According to LAK with a full core hole on r2SCAN geometries, an O atom (neighbours Ga at 1.91 Å (which has 4 O), Ga at 1.91 Å (4 O), In at 2.33 Å (5 O), In at 2.42 Å (6 O)) in InGaZnO₄ (amorphous, low density, 5.24 g/cm³) (defect-free, melt-quenched sample 5, broadened by 1 eV, energy scale aligned to the experimental peak of ZnO) (remark: such values missed their lab check; a learned potential made the glass) has an onset of the O K-edge absorption (where the cross-section reaches 0.25 Mb) of 532.45 eV, a centroid of the O K-edge absorption (over 528 to 548 eV) of 538.37 eV, a peak energy of the O K-edge absorption (1st of 2 peaks) of 534.3 eV and a peak energy of the O K-edge absorption (2nd of 2 peaks) of 537.7 eV.